Calculations on the gas-phase reaction SbMe2(SiMe3) → SbMe2 + SiMe3 with CCSD(T)//PBE0-D3(BJ) yield a bond dissociation energy at 298 K (as an enthalpy) of 253.2 kJ mol⁻¹.
With PBE0-D3(BJ), we obtain for the gas-phase reaction ZnEt2(OMe2) → ZnEt2 + Me2O (remark: not checked against measurements; a ligand is only loosely held) a bond dissociation energy at 298 K (as an enthalpy) of 24.0 kJ mol⁻¹ and a reaction entropy change at 298 K, 1 bar of 154 J/(mol K).
Calculations on the gas-phase reaction AsH2(NCO) → AsH2 + NCO with CCSD(T)//PBE0-D3(BJ) (remark: not checked against measurements) yield a bond dissociation energy at 298 K (as an enthalpy) of 304.5 kJ mol⁻¹.
With PBE0-D3(BJ), we obtain for the gas-phase reaction ZnMe2 → ZnMe + Me (remark: the same calculation in ωB97M-V missed its lab check) a bond dissociation energy at 298 K (as an enthalpy) of 298.2 kJ mol⁻¹ and a reaction entropy change at 298 K, 1 bar of 145 J/(mol K).
With CCSD(T)//PBE0-D3(BJ), we obtain for the gas-phase reaction HfCl3(OiPr) → HfCl2(OiPr) + Cl (remark: not checked against measurements) a bond dissociation energy at 298 K (as an enthalpy) of 509.3 kJ mol⁻¹.
Calculations on the gas-phase reaction SeCl(hmds) → SeCl + hmds (hmds: bis(trimethylsilyl)amido) with r²SCAN-D4//PBE0-D3(BJ) (remark: not checked against measurements) yield a bond dissociation energy at 298 K (as an enthalpy) of 260.9 kJ mol⁻¹.
With r²SCAN-D4//PBE0-D3(BJ), we obtain for the gas-phase reaction Zr(NMe2)2(OiPr)2 → Zr(NMe2)(OiPr)2 + NMe2 (remark: not checked against measurements) a bond dissociation energy at 298 K (as an enthalpy) of 332.5 kJ mol⁻¹.
Calculations on the gas-phase reaction Rh(thd)(cod) → Rh(cod) + thd (cod: 1,5-cyclooctadiene, thd: 2,2,6,6-tetramethyl-3,5-heptanedionato) with r²SCAN-D4//PBE0-D3(BJ) (remark: not checked against measurements) yield a bond dissociation energy at 298 K (as an enthalpy) of 438.5 kJ mol⁻¹.
Calculations on the gas-phase reaction Zn(CH2tBu)Cl → ZnCl + CH2tBu with ωB97M(2)//PBE0-D3(BJ) (remark: the same calculation in ωB97M-V missed its lab check) yield a bond dissociation energy at 298 K (as an enthalpy) of 310.0 kJ mol⁻¹.
Calculations on the gas-phase reaction AlMe2Cl(NMe3) → AlMe2Cl + NMe3 with CCSD(T)//PBE0-D3(BJ) yield a bond dissociation energy at 298 K (as an enthalpy) of 138.2 kJ mol⁻¹.
With PBE0-D3(BJ), we obtain for the gas-phase reaction Fe(CO)3 → Fe(CO)2 + CO (remark: this method missed its lab check) a bond dissociation energy at 298 K (as an enthalpy) of 145.3 kJ mol⁻¹ and a reaction entropy change at 298 K, 1 bar of 141 J/(mol K).
Calculations on the gas-phase reaction AlMe2(NSi2H6) → AlMe2 + NSi2H6 (NSi2H6: disilylamido) with CCSD(T)//PBE0-D3(BJ) (remark: not checked against measurements) yield a bond dissociation energy at 298 K (as an enthalpy) of 490.6 kJ mol⁻¹.
With ωB97M-V//PBE0-D3(BJ), we obtain for the gas-phase reaction SiF3(StBu) → SiF3 + StBu (remark: not checked against measurements) a bond dissociation energy at 298 K (as an enthalpy) of 401.9 kJ mol⁻¹, a reaction Gibbs free energy at 298 K and 1 bar of 349 kJ mol⁻¹, a reaction Gibbs free energy at 500 K and 1 bar of 311 kJ mol⁻¹ and a reaction Gibbs free energy at 700 K and 1 bar of 273 kJ mol⁻¹.
With PBE0-D3(BJ), we obtain for the gas-phase reaction SiI2 → SiI + I a bond dissociation energy at 298 K (as an enthalpy) of 272.4 kJ mol⁻¹ and a reaction entropy change at 298 K, 1 bar of 114 J/(mol K).
With ωB97M(2)//PBE0-D3(BJ), we obtain for the gas-phase reaction BiCl2(NiPr2) → BiCl2 + NiPr2 (remark: not checked against measurements) a bond dissociation energy at 298 K (as an enthalpy) of 193.7 kJ mol⁻¹.
Calculations on the gas-phase reaction AlHEt2 → AlEt2 + H with ωB97M(2)//PBE0-D3(BJ) (remark: not checked against measurements) yield a bond dissociation energy at 298 K (as an enthalpy) of 356.4 kJ mol⁻¹.